Calculated properties

With PBEsol + Landauer transport, we obtain for the fcc Ir Σ9 (221)[1-10] symmetrical tilt grain boundary containing H (interstitial, 1.13 solute atoms per nm²) (remark: the same calculation in r2SCAN missed its lab check on pure metals' clean boundaries; may not be converged) an increase in resistance-area product over the clean boundary of 0.013 fΩ m², a resistance-area product of 0.623 fΩ m², a mean probability of electron backscattering at the interface of 55.2 % and a Landauer conductance per unit cross-sectional area of 0.8855 ×10¹⁵ S/m².